{"compound": "monoclinic HfO2", "space_group": "P21/c", "system": "Nb on Hf's site next to interstitial N, in its lowest form at each charge", "method": "DD-r²SCAN", "remark": "not checked against measurements", "lowest principal value of the elastic dipole tensor for q = +2, E_F = E_VBM (positive = expansive) [eV]": -6.2, "intermediate principal value of the elastic dipole tensor (positive = expansive) for charge state +2, Fermi level at the VBM [eV]": 3.7, "largest elastic dipole eigenvalue at charge +2, Fermi energy at the valence-band maximum (positive if the lattice expands) [eV]": 7.2}